Computed values

| crystal | symmetry | functional | result |
|---|---|---|---|
| In2SeS | P3m1 | r2SCAN+rVV10 | band center ε_3p − E_VBM of occupied S states -3.05 eV |
| Cs2TeI4Cl2 | I4/mmm | r2SCAN+rVV10 | band center ε_5p − E_VBM of occupied I states -1.37 eV; Cl 3p orbital occupancy per atom 5.5; band center ε_3p − E_VBM of occupied Cl states -2.33 eV |
| TcTlH2Cl8 | C2/m | r2SCAN+rVV10 | band center ε_1s − E_VBM of occupied H states -6.49 eV; Cl 3p orbital occupancy per atom 5.3; band center ε_3p − E_VBM of occupied Cl states -3.17 eV |
| Sn2UK2S6 | C2/m | r2SCAN+rVV10 | band center ε_5s − E_VBM of occupied Sn states -4.96 eV; Sn 5p orbital occupancy per atom 1.6; S 3p orbital occupancy per atom 4.6; band center ε_3p − E_VBM of occupied S states -2.48 eV |
| Al2AgTe3Br | Cm | r2SCAN+rVV10 | band center ε_5p − E_VBM of occupied Te states -2.85 eV; Br 4p orbital occupancy per atom 5.4; band center ε_4p − E_VBM of occupied Br states -3.77 eV |
| NpCr2K2S6 | C2/m | r²SCAN | band center ε_5f − E_VBM of occupied Np states -0.54 eV; S 3p orbital occupancy per atom 4.7; band center ε_3p − E_VBM of occupied S states -2.50 eV |
| SnZrTe3 | Pnma | r2SCAN+rVV10 | band center ε_5s − E_VBM of occupied Te states -11.09 eV; Te 5p orbital occupancy per atom 4.4; band center ε_5p − E_VBM of occupied Te states -2.54 eV |
| HgCs4P2S8 | P-1 | r2SCAN+rVV10 | band center ε_3p − E_VBM of occupied S states -1.85 eV |
| TlMgVCl6 | C2/c | r2SCAN+U+rVV10 | band center ε_3p − E_VBM of occupied Cl states -2.49 eV |
| InMnLaTe3 | Cmcm | r2SCAN+rVV10 | band center ε_5s − E_VBM of occupied In states -3.27 eV; In 5p orbital occupancy per atom 1.1; Te 5s orbital occupancy per atom 1.7; band center ε_5s − E_VBM of occupied Te states -10.65 eV; Te 5p orbital occupancy per atom 4.6; band center ε_5p − E_VBM of occupied Te states -2.17 eV |
| CeCsTeS | P-6m2 | r2SCAN+rVV10 | band center ε_5s − E_VBM of occupied Te states -10.55 eV; Te 5p orbital occupancy per atom 4.7; band center ε_5p − E_VBM of occupied Te states -1.97 eV; S 3p orbital occupancy per atom 4.9; band center ε_3p − E_VBM of occupied S states -3.01 eV |
| SnBiCsSe4 | P2_1/m | r2SCAN+rVV10 | band center ε_5s − E_VBM of occupied Sn states -7.91 eV; Sn 5p orbital occupancy per atom 2.1; Se 4p orbital occupancy per atom 4.6; band center ε_4p − E_VBM of occupied Se states -1.75 eV |
| In5AgS8 | P-42m | r2SCAN+rVV10 | band center ε_3p − E_VBM of occupied S states -2.83 eV |
| Mg2GeTe4 | Pnma | r2SCAN+rVV10 | band center ε_5p − E_VBM of occupied Te states -2.07 eV |
| K3CmBr6 | P2_1/c | r2SCAN+rVV10 | band center ε_4p − E_VBM of occupied Br states -1.16 eV |
| ZrLiRbTe3 | P2_1/m | r2SCAN+rVV10 | band center ε_5p − E_VBM of occupied Te states -2.04 eV |
| AuGdBaS3 | Cmcm | r²SCAN | band center ε_5d − E_VBM of occupied Au states -3.67 eV; S 3p orbital occupancy per atom 4.9; band center ε_3p − E_VBM of occupied S states -2.51 eV |
| K3GaS3 | P21/c | r2SCAN+rVV10 | band center ε_3p − E_VBM of occupied S states -1.09 eV |
| BaCuSi2As3 | Pnma | r²SCAN | band center ε_4s − E_VBM of occupied As states -10.48 eV; As 4p orbital occupancy per atom 4.0; band center ε_4p − E_VBM of occupied As states -2.74 eV |
| Pb3CdSe4 | R-3m | r2SCAN+rVV10 | band center ε_4p − E_VBM of occupied Se states -2.70 eV |
| Ta2Hg3K2S8 | C2 | r2SCAN+rVV10 | band center ε_3p − E_VBM of occupied S states -2.22 eV |
| UNaK2Br6 | P2_1/c | r2SCAN+U | band center ε_4p − E_VBM of occupied Br states -3.29 eV |
| ZrAg2K2Se4 | C222 | r2SCAN+rVV10 | band center ε_4p − E_VBM of occupied Se states -2.22 eV |
| PuCs2Br2Cl4 | I4/mmm | r2SCAN+U | band center ε_4p − E_VBM of occupied Br states -1.03 eV; Cl 3p orbital occupancy per atom 5.4; band center ε_3p − E_VBM of occupied Cl states -1.64 eV |